{"compound": "27R-SiC", "system": "+1.6% equibiaxial strain in (0001)", "method": "r2SCAN meta-GGA", "strain normal to the (0001) plane [%]": -0.274}
{"compound": "In2AlN3", "space_group": "P-3m1, trigonal", "system": "+1.6% equibiaxial strain in (0001)", "method": "r2SCAN meta-GGA", "strain normal to the (0001) plane [%]": -0.676}